## monoclinic intermetallic Nb5Ru (space group C2/m, monoclinic), Sc at the Nb position (Sc_{Nb}) (site 1 of 3), substituted fraction x = 1/20
PBEsol results
substitution energy: 0.11 eV

## monoclinic Ti5Nb3CN7 (space group Cm, monoclinic), W at the Nb position (W_{Nb}) (site 2 of 2), substituted fraction x = 1/6
r²SCAN results
substitution energy: 1.98 eV